Calculated properties

MgHgTe2 (Aem2)
functional: GGA-PBEsol
energy of formation: -0.48 eV per atom

Ba3SiO (Imma)
functional: LDA
energy of formation: -1.51 eV per atom

NiMn2TiO6 (R3)
functional: HSE
energy of formation: -2.17 eV per atom

C3H5P3O8 (Cmc2_1)
functional: HSE06+D3(BJ)
energy of formation: -1.11 eV per atom